Calculated properties

Calculations on the (11$\bar{2}$0) face of AsGePZn (space group R3m) (4.0 Å thick film) with PET-OMat-S (machine-learned potential) yield a surface energy of 0.4 J/m2.